Al2S3 [I41md], on the lattice of Ga2S3
functional: r2SCAN meta-GGA
theoretical smallest direct gap: 3.722 eV
measured: unstrained Al2S3 (P61): band gap 4.1 eV

MgHgC4N4S4 [I-4], cell parameters taken from CdHgC4N4S4
functional: HSE06 hybrid DFT
theoretical smallest direct gap: 3.724 eV

AlB2P2As [Imm2], under 7.5 GPa
functional: PBE0
theoretical smallest direct gap: 1.678 eV

Sn3Se2I2 [C2/m]
functional: HSE06 hybrid DFT
theoretical smallest direct gap: 0.884 eV

AgGaCl3Br [P1], -1% uniaxial strain parallel to [100]
functional: HISS
theoretical smallest direct gap: 5.471 eV

K2NaLiSSe [Pmm2], -0.5% isotropic strain within the (100) plane
functional: HSE06 hybrid DFT
theoretical smallest direct gap: 3.521 eV

HP1-SiS2, under 8 GPa
functional: r²SCAN50
theoretical smallest direct gap: 5.586 eV

In2ZrBr6 [P-3m1]
functional: MS2
theoretical smallest direct gap: 2.547 eV